Simulation summary

OH-terminated amorphous HfO₂ (6.7 OH nm⁻²), surface O atom (bonded to H and Hf, and to Ti of the adsorbate; 0.3 Å below the adsorbate-free surface's top heavy atom) beside intact adsorbed Ti(OMe)4, adsorbed at an areal density of 0.84/nm² by HSE06 ΔSCF on r2SCAN+rVV10 geometries (remark: its lab check passed, but had no case like this; one small patch, and a learned potential made the glass; a bond of the surface opens) → EB(O 1s) (adsorbate-free surface E_vac = 0, calibrated to one experimental line) 536.33 eV, O 1s binding energy shift relative to the substrate peak 1.98 eV
Pt(111) with one fcc-bound O atom per four top-layer Pt atoms (2×2 periodicity), O atom (in OH; bonded to H, and to Pt of the surface) of reacted acetic acid (split into C2H3O (on O and Pt) and OH (on Pt)), adsorbed at an areal density of 0.94/nm² by RPBE ΔSCF on r2SCAN+rVV10 geometries (remark: other products may be lower) → O 1s core-level binding energy (CLBE, Fermi-level reference, aligned to one measured peak) 529.42 eV